L12 Pd3Sn [Pm-3m], Al substituting for Pd, 1 in 24 by MACE-MPA-0+D3(BJ) (machine-learned potential) => energy of substitution -0.50 eV
Cs3MnI5 [I4/mcm] by DFT-r2SCAN => largest local magnetic moment (spin contribution) 4.520 μ_B
La₂Cu₂Ga [C2/m, #12], v_La[0] center, supercell size: 35 atoms, reference: pure elements by DFT-PBEsol (remark: doubtful: it relaxed to a cell whose proportions differ from the given one's by over 8%) => E_form 1.66 eV
Rh₂Ga₂Ge [P3̄m1, #164] by DFT-r2SCAN => average volume per atom 15.5 Å^3/atom
V6WGe [Amm2], neutral Ge-on-V antisite (site 3 of 4), 32-atom cell by SCAN => density of electronic states g(E) within roughly 0.4 eV on either side of the Fermi level 0.919 states/eV per atom
RbIrTe₂ [R3̄m, #166] by DFT-r2SCAN => lattice parameter a 4.135 angstrom, lattice parameter c 23.93 angstrom, ρ 7.493 g/cc, nearest-neighbor distance averaged over all atoms 2.933 angstrom, minimum distance between any two atoms 2.707 angstrom
Pb₅Se₂Te₃ (100) [Immm, #71], t_film = 8.9 Å by DFT-PBEsol (remark: doubtful: the cells may differ in a second way, such as a distortion that only some of them made, so their differences needn't come from the stated change) => theoretical minimum direct energy gap 0.759 eV
Ca₄Zn₃In (100) [I4/mmm, #139], t_film = 13.0 Å by DFT-HSE06 => E_vac − EF 3.17 eV
Pb₇S₂Se₃Te₂ [P1̄, #2], Br_Se center (site 1 of 2), sublattice concentration 1/6 by DFT-HSE06 => theoretical largest Eg near the Fermi energy 0.815 eV, theoretical electronic gap between occupied and empty levels 0.000 eV
Hf₂Pt₃Ni₃ [P6₃/mmc, #194], v_Ni[0] center, supercell size: 48 atoms, reference: pure elements by DFT-PBEsol => E_form 1.71 eV
La₃SbO₇ [Cmcm, #63], Oᵢ[0] center, supercell size: 44 atoms, reference: pure elements by DFT-r2SCAN => E_form 1.03 eV
Au₈CuSn₂ [C2/m, #12] by HSEsol => density of electronic states g(E) within roughly 0.4 eV on either side of the Fermi level 0.266 states/eV per atom
CaLaAuGe [F-43m], neutral B interstitial, 32-atom cell by HSE03 => density of electronic states g(E) within roughly 0.4 eV on either side of the Fermi level 0.320 states/eV per atom
CdGeP₂ chalcopyrite by r2SCAN+rVV10 => median photon energy hν for optical transitions 4.039 eV
MgMnC₂O₆ [R3̄, #148], N_O center, sublattice concentration 1/18 by B3LYP (remark: doubtful) => theoretical largest Eg near the Fermi energy 2.433 eV
CdZnIn₄O₈ [C2/m, #12], Liᵢ[0] center, 28-atom supercell by r2SCAN+D4 => theoretical largest Eg near the Fermi energy 0.741 eV, theoretical electronic gap between occupied and empty levels 0.000 eV
CdMn₂Br₆ [P3̄1m, #162] by DFT (LDA) => magnetic moment per atom 1.11 μB per atom
LaAu₄ (001) [I4/mmm, #139], t_film = 7.2 Å by DFT-r2SCAN => density of electronic states g(E) within roughly 0.2 eV on either side of the Fermi level 0.385 states/eV per atom
Hf₂Ni [I4/mcm, #140], Cu_Ni center, with 25% copper by DFT-r2SCAN => lattice parameter a 6.413 angstrom, lattice parameter c 5.216 angstrom, mean distance between the dopant and its 10 nearest neighbours 2.722 angstrom, volumetric strain based on volume per atom 0.844 %
Ta4CoP [P4/mcc] by HSEsol => theoretical electronic band gap 0.00 eV
TaNbNi (100) [Fddd, #70], t_film = 7.5 Å by r2SCAN+SOC (remark: doubtful: it includes the strain energy of another functional's geometry) => surface energy σ 2.61 J m-2
Ta₂MoN₃ [Pmc2₁, #26] by DFT-PBEsol => minimum optical phonon frequency ω_min at the Γ point (imaginary modes negative) 91.49 cm-1
CoPd₂Al₃ (110) [P4/mmm, #123], t_film = 8.2 Å by N12 => magnetic moment per atom 0.04 μB per atom
NiSi [Pmmn], Bi substituting for Si, 1 in 16 by SG4 => density of electronic states g(E) within roughly 0.4 eV on either side of the Fermi level 0.353 states/eV per atom